Mg₄SnSiO₈ [F4̄3m, no. 216] by DFT (r2SCAN) => calculated electronic band gap 4.0 eV
Pt₄S₃Se₃Te₂ [Pm, no. 6], +1.6% strain applied along the [010] axis by DFT-LDA => calculated electronic band gap 0.0 eV
W₂MoS₆ [P3m1, no. 156], biaxially strained by -1.5% in the (0001) plane by DFT (r2SCAN) => calculated electronic band gap 1.1 eV
β-tridymite silica [P6₃/mmc, no. 194], biaxially strained by -3% in the (112̄0) plane by DFT (PBE) => calculated electronic band gap 5.3 eV; vs experiment: unstrained SiO2 (α-quartz, P3121): band gap = 8.9 eV
BaMg2Bi2 [P-3m1] by GW (G0W0@PBE) => calculated electronic band gap 1.2 eV
HfTa2C3 [I4/mmm] by DFT (r2SCAN) => calculated electronic band gap 0.0 eV
YInGa₂O₆ [P3̄m1, no. 164] by HSE06@PBE => calculated electronic band gap 3.5 eV
Ti2N2O [Cmc21] by DFT (PBE) => calculated electronic band gap 2.1 eV
Ge2Sc2Te5 [P-3m1], +1% uniaxial strain along [1-100] by HSEsol => calculated electronic band gap 1.1 eV
titanium orthosilicate [F4̄3m, no. 216] by hybrid DFT (HSE06) => calculated electronic band gap 5.8 eV
2H-SiC [P63mc] by hybrid DFT (HSE06) => calculated electronic band gap 3.2 eV; vs experiment: band gap = 3.3 eV (2H, 298 K, indirect, approximate)
Zr₃N₂O₃ [Cmc2₁, no. 36], biaxially strained by +2.25% in the (001) plane by HSE06@PBE => calculated electronic band gap 4.2 eV